Calculated properties

r²SCAN+rVV10 run on 180° domain wall parallel to (11-20) in ZnO (wurtzite, P6_3mc), the armchair inversion boundary, at +4% biaxial strain across the polar axis finished: mean bond length of Zn (inside a domain) = 1.996 Å, mean bond length of Zn (at the wall) = 1.998 Å, mean bond length of Zn (at the moving wall's transition state) = 2.011 Å
ωB97M-V//ωB97X-D3(BJ) run on gas-phase dissociation SiH3(nBu) → SiH2(nBu) + H (remark: not checked against measurements) finished: bond dissociation energy at 0 K = 3.97 eV
r²SCAN+rVV10//rev-vdW-DF2 run on Ni(acac)2 adsorbed on Ni/Si-terminated NiSi(111) precovered with 2.6 Si per nm², 1.54 nm² cell, acac: acetylacetonate (remark: the same calculation in rev-vdW-DF2 missed its lab check on clean surfaces; it binds differently on the clean surface) finished: change in adsorption energy from the clean surface (positive if weaker) = 0.48 eV
HISS run on 4H-SiC, interstitial Ta (Ta_i), net spin 1 μB at charge +4 and 0 μB at charge +3 (remark: the same atoms are lower as another defect; an unsure charge correction; this method missed its lab check) finished: transition level above valence band (+4/+3) = 0.53 eV, transition level below conduction band (+4/+3) = 3.15 eV
LAK on r²SCAN geometries run on amorphous InGaZnO4, O atom (bonded to 1 In, 2 Ga and 1 Zn; 3.14 Å from the defect) at an O vacancy holding one H (charge +1; as H on metal; the missing O was bonded to 1 In, 1 Ga and 2 Zn; nearest metals Ga at 2.0 Å, Zn at 2.2 Å, Zn at 2.4 Å, In at 3.0 Å and Ga at 3.1 Å) (remark: such values missed their lab check; a learned potential made the glass; the sign means little, as η is near 1) finished: quadrupole coupling C_Q of ¹⁷O = -1.89 MHz
r²SCAN + spin-orbit coupling + Boltzmann transport with a constant mean free path run on Y-Cd compound YCd3 (No. 225), r2SCAN structure (remark: not checked against measurements) finished: transverse orbital magnetoresistance Δρ/ρ (averaged over three axes, with field times mean free path at 100 T nm) = 0.33 %, transverse orbital magnetoresistance Δρ/ρ (averaged over three axes, with field times mean free path at 1000 T nm) = 12 %, longitudinal orbital magnetoresistance Δρ/ρ (averaged over three axes, with field times mean free path at 100 T nm) = 0.37 %, longitudinal orbital magnetoresistance Δρ/ρ (averaged over three axes, with field times mean free path at 1000 T nm) = 12 %
HSE06 ΔSCF on r²SCAN geometries run on amorphous ternary oxide containing indium and gallium in a mole ratio of 3 to 1, defect-free, quenched sample 4 (remark: such values missed their lab check; a learned potential made the glass) finished: change in the mean binding-energy difference O 1s less In 3d (relative to crystalline In2O3) = -0.04 eV, change in the mean binding-energy difference O 1s less Ga 2p (relative to crystalline β-Ga2O3) = -0.33 eV
r2SCAN run on hexagonal La2O3, Sn interstitial migration, path: the lowest for long-range travel within one plane, charge +4 (remark: a rival form or path lies close; not checked against measurements) finished: migration barrier at a hydrostatic volume change of -1.5% = 1.653 eV, migration barrier at a hydrostatic volume change of +1.5% = 1.453 eV, migration barrier at -2% biaxial strain in the (001) plane = 1.604 eV, migration barrier at -1% strain under uniaxial stress along [100] in the most favourable orientation = 1.522 eV, migration barrier at +1% strain under uniaxial stress along [100] in the most favourable orientation = 1.506 eV
LAK on r²SCAN geometries run on a-In–Ga–Zn–O with cation ratio In:Ga:Zn = 1:3:6, O atom (bonded to 2 Ga and 1 Zn; 3.08 Å from the defect) at an O vacancy (charge 0; the missing O was bonded to 1 In, 1 Ga and 1 Zn; nearest metals Ga at 1.7 Å, In at 1.8 Å, Zn at 2.5 Å, Zn at 3.3 Å and Zn at 3.5 Å) (remark: such values missed their lab check; a learned potential made the glass) finished: quadrupole coupling C_Q of ¹⁷O = 5.12 MHz
PBEsol + Landauer transport run on Co at the Σ9 (111)/(-1-15)[1-10] asymmetric tilt grain boundary in fcc Cu, substituting for Cu, 1.0 solute atoms per nm² (remark: the same calculation in r2SCAN missed its lab check on pure metals' clean boundaries; a lower structure may exist; the solute hardly binds there; the solute's site lies off the boundary plane; what a magnetic solute adds depends strongly on the functional; may not be converged) finished: specific resistance added to the clean boundary's = 0.097 fΩ m², specific resistance = 0.241 fΩ m², mean electron reflection probability (incident from the (111) grain) = 20.7 %, mean electron reflection probability (incident from the (-1-15) grain) = 21.9 %, Landauer conductance per area = 0.8841 ×10¹⁵ S/m²
rev-vdW-DF2 run on reaction Ni(acac)2* → Ni(acac)* + acac* on Al/Ni-terminated NiAl(110) precovered with 1.8 acac per nm², 1.64 nm² cell, acac: acetylacetonate (remark: this method missed its lab check on clean surfaces' barriers; DFT didn't follow the whole path; the clean surface's value is doubtful; it binds differently on the clean surface) finished: energy of the transition state less that on the clean surface, both relative to the gas = 0.36 eV
DD-PBE0 run on N-for-O substitution in amorphous Ga-Zn oxide with 1 Ga to every 2 Zn, at an O site originally bonded to Zn at 1.90 Å, Zn at 1.92 Å, Zn at 1.95 Å, Zn at 2.04 Å (remark: a learned potential made the glass; not checked against measurements, and a related check on crystals missed; a single hole may be bound too weakly; one site in one model) finished: transition level below conduction band (+1/0) = 2.07 eV, transition level below conduction band (0/-1) = 1.68 eV, transition level above valence band (+1/0) = 2.07 eV, transition level above valence band (0/-1) = 2.46 eV
r2SCAN run on o-HfO2 (No. 29), Mo at the Hf position (Mo_Hf) finished: Bader charge of the Mo atom (defect charge +2) = 2.87 e, Bader charge of the Mo atom (defect charge +1) = 2.62 e, Bader charge of the Mo atom (defect charge 0) = 2.32 e, Bader charge of the Mo atom (defect charge -1) = 1.94 e, Bader charge of the Mo atom (defect charge -2) = 1.56 e, Bader charge of the Mo atom (defect charge -3) = 1.17 e
ωB97M-V//r²SCAN+rVV10 run on acetone adsorbed on bare Si(100), with buckled dimers (p(2×2)), coverage 0.85 per nm², intact (remark: the same calculation in r2SCAN+rVV10 missed its lab check) finished: adsorption energy (negative if bound) = -2.35 eV
rev-vdW-DF2 run on CCHCHC(CH)CHC adsorbed on Ru(0001) finished: shortest bond from adsorbate C to surface Ru = 1.99 Å, longest C-C bond length within the adsorbate = 1.50 Å
RPBE on rescaled PBEsol geometries run on W (Im-3m), step along [001] on the (110) surface, unreconstructed, one layer high, from the vicinal (210) surface with terraces 6.7 Å wide (remark: such dipoles came out smaller than the few measured ones) finished: step dipole moment per period (positive if it lowers the work function) = 0.309 D
r²SCAN ΔSCF on r²SCAN+rVV10 geometries run on bare Ir(111), Si atom (in Cl3Si; bonded to 3 Cl, and to Ir of the surface) of reacted Si2Cl6 (split into Cl2Si (on Ir), Cl3Si (on Ir) and Cl (on Ir)), coverage 0.98 per nm² (remark: not checked against measurements; other products may be lower) finished: core-level Si 2p3/2 binding-energy shift (relative to Si bonded to 3 Cl and Si in gaseous Si2Cl6, after adding the adsorbate-free surface's work function) = -2.25 eV, initial-state part of the Si 2p3/2 shift (relative to Si bonded to 3 Cl and Si in gaseous Si2Cl6, after adding the adsorbate-free surface's work function) = 0.04 eV, final-state (screening) part of the Si 2p3/2 shift (relative to Si bonded to 3 Cl and Si in gaseous Si2Cl6, after adding the adsorbate-free surface's work function) = -2.29 eV
r²SCAN-D4//ωB97X-D3(BJ) run on gas-phase dissociative electron attachment e⁻ + CF3CF2CHF2 → n-C3F7 + H⁻, parent molecule: 1,1,1,2,2,3,3-heptafluoropropane (remark: not checked against measurements) finished: thermochemical threshold energy at 0 K = 3.40 eV
RPBE ΔSCF on r²SCAN+rVV10 geometries run on bare RuAl(110) surface, surface Al atom (bonded to 6 Ru and 3 Al, and to 2 O and Ru of the adsorbate; 0.1 Å below the adsorbate-free surface's top heavy atom; one of 2 alike) beside intact adsorbed RuO4, coverage 1.00 per nm² (remark: its lab check passed, but had no case like this; partly dissociated, with a bond stretched by over 18%; at best metastable, as a reacted form is lower) finished: core-level Al 2p3/2 binding-energy shift (relative to the substrate's own line) = 0.96 eV
scalar-relativistic CCSD(T) run on isolated neutral Ag–Au atom pair, lowest electronic state found, spin-unrestricted (remark: unlike r2SCAN's) finished: net number of unpaired spins (1.2 Å apart) = 0.00
LAK on r²SCAN geometries run on amorphous In-Ga-Zn oxide (In:Ga:Zn = 2:1:1), O atom (bonded to 2 In and 2 Zn; 3.34 Å from the defect) at an O vacancy holding one H (charge +1; as H on metal; the missing O was bonded to 3 In and 1 Zn; nearest metals Zn at 1.9 Å, In at 2.1 Å, In at 2.5 Å, In at 2.6 Å and Zn at 3.5 Å) (remark: such values missed their lab check; a learned potential made the glass) finished: quadrupole coupling C_Q of ¹⁷O = -2.18 MHz
r²SCAN-D4/SMD//B3LYP-D4 run on Si–Ge bond oxidation in SiH2F-GeH3 (SiGe model cluster) by aqueous HO2⁻, 3 further explicit waters, etchant at 1 mol/L, multistep oxidation (remark: this method missed its lab check; the change with temperature is unreliable; another path, with a much lower barrier, may be taken instead; ωB97M-V's barriers for Ge and SiGe are far above those from measured etch rates) finished: log10 of the Eyring rate per bond in s⁻¹ (80 °C, 1 mol/L of etchant) = 8.3
RPBE//r²SCAN+rVV10 run on fluorinated α-phase Al2O3(0001) with 10.2 F per square nanometre, reaction Al(py)* + 3 F* → Al vacancy + AlF3(py)(g) (py = pyridine) at a top Al atom (originally bonded to 3 F and 3 O), in a rebuilt form of the surface, 1.37 nm² cell (remark: not checked against measurements; a state may be metastable; the starting site has a lower form; the surface has many rebuilt forms, and lower ones may exist) finished: desorption energy of the etch product = 2.68 eV
RPBE//rev-vdW-DF2 run on the reaction HCOOH* → HCO* + OH* on Rh(111) precovered with 3.0 CH2CHCH2 per nm², 1.01 nm² cell (remark: any barrier to entering the layer is left out) finished: energy of the transition state relative to the gas-phase reactant = 1.05 eV
B3LYP-D4/C-PCM run on first transition state in the aqueous cleavage of the Si-B bond of Si(OH)3-BH3⁻ (a cluster model of boron-doped silicon) by HF2⁻, 3 further explicit waters, etchant at 1 mol/L, direct path with no adduct; at this point: H transfer (remark: continuum solvation is poor at so high a charge) finished: Si-B distance (bond to the leaving group) = 2.005 Å, magnitude of the imaginary frequency = 407 cm-1
RPBE//r²SCAN+rVV10 run on Br-adsorbed Pt(111) (θ = 7.5 Br/nm², initially adsorbate-free surface), removal of one surface atom as PtBr2(g), 0.80 nm² cell (remark: not checked against measurements; a rebuilt layer, which a real surface needn't reach; an upper bound) finished: removal energy (at the easiest site found, with any ligands taken from the surface) = 1.72 eV
ωB97X-D3(BJ) run on gaseous Cu(NMe2)2⁻, singlet, anion of: bis(dimethylamido)copper finished: Hirshfeld charge on the Cu atom = 0.23 e, Hirshfeld charge on each dimethylamido ligand = -0.61 e
HSE06 run on V-on-W substitutional defect in freestanding 1L-WS2 (2H, biaxial strain ε = +4%) (remark: a hybrid suits the metal reservoir poorly; not checked against measurements) finished: formation energy when neutral (from bcc V and bcc W) = -0.26 eV
PBEsol on r²SCAN geometries run on titanium aluminum nitride (Ti2AlN) (No. 194), Co at the N position (Co_N) (remark: not checked against measurements) finished: solution energy (against bulk Co and N2) = 7.13 eV
scalar-relativistic Hartree-Fock run on isolated neutral P–Os atom pair, lowest electronic state found, spin-unrestricted (remark: unlike r2SCAN's) finished: net number of unpaired spins (0.25 Å apart) = 3, net number of unpaired spins (0.4 Å apart) = 3, net number of unpaired spins (0.45 Å apart) = 3, net number of unpaired spins (0.5 Å apart) = 3, net number of unpaired spins (0.9 Å apart) = 3, net number of unpaired spins (2 Å apart) = 5
r²SCAN + one-dimensional multiphonon theory with HSE06 coupling run on monoclinic ZrO2 (P21/c), Re on Zr's site, net spin 1 μB at charge +2 and 2 μB at charge +1 (remark: other routes probably dominate; such values missed their lab check badly, and real capture can be far faster) finished: direct multiphonon capture cross-section at 300 K (electron capture at charge +2) = 1.4e-22 cm²
r2SCAN run on a-In–Ga–Zn–O with cation ratio In:Ga:Zn = 3:1:1, Ga atom (bonded to 4 O; 3.86 Å from the defect) at an O vacancy holding one H (charge -1; as H on metal; the missing O was bonded to 3 In and 1 Ga; nearest metals Ga at 1.4 Å, In at 2.0 Å, In at 2.5 Å, In at 3.6 Å and Ga at 3.9 Å) (remark: such values missed their lab check; a learned potential made the glass; metals trap two of the electrons, and in HSE06 such forms are almost never as stable as charge +1) finished: quadrupole coupling C_Q of ⁷¹Ga = 9.3 MHz, field-gradient asymmetry η = 0.56